DFT results

argutite (GeO2), Al-N pair (AlGe–NO), charge +1, spin 1/2, about C1 symmetry, nucleus: Ge with 5 O at 1.84 to 1.92 Å and 1 N at 1.94 Å, 1.94 Å from the atom with the most spin by PBEsol on HSE06 geometries (remark: this charge is never the stable one; the sign means little, as η is near 1) -> ⁷³Ge quadrupolar coupling constant -23.3 MHz